DFT results

aqueous cleavage of the Si-N bond of SiF3-NHSiH3 (a cluster model of silicon nitride) by water (helped by acetic acid), 3 further explicit waters, etchant at 1 mol/L, associative path; ωB97M-V/SMD//B3LYP-D4 (remark: this method missed its lab check; ωB97M-V's Si-N barriers are far below those from measured etch rates); Gibbs energy barrier at 25 °C (largest rise from the reactants or any minimum reached first): 24.9 kJ/mol; log10 of the Eyring rate per bond in s⁻¹ (25 °C, 1 mol/L of etchant): 8.4; log10 of the second-order Eyring rate constant per bond in L mol⁻¹ s⁻¹ (25 °C, dilute limit): 8.4
one Al atom on free-standing monolayer 1H-WSe2 with a vacancy of one W and three of its Se neighbours (cut from the upper face), where it lands from above, in a periodic sheet of 77 atoms; HSE06+rVV10 on r2SCAN+rVV10 geometries; highest filled level relative to the vacuum (on the atom's side): -5.17 eV; lowest empty level relative to the vacuum (on the atom's side): -4.37 eV